{"formula": "H2O/2OH defect from one additional water molecule in reduced-density a-InGaZnO₄ (5.24 g/cm³)", "xc": "HSE06", "remark": "a learned potential made the glass; not checked against measurements, and a related check on crystals missed", "standard deviation over sites beside voids of the energy as two hydroxyls less that as the whole molecule [eV]": 0.19}
{"formula": "one added water molecule (whole or as two hydroxyls) in amorphous In-Ga oxide (In:Ga = 1:1)", "xc": "r2SCAN", "remark": "a learned potential made the glass; not checked against measurements, and a related check on crystals missed", "standard deviation over sites beside voids of the energy as two hydroxyls less that as the whole molecule [eV]": 0.21}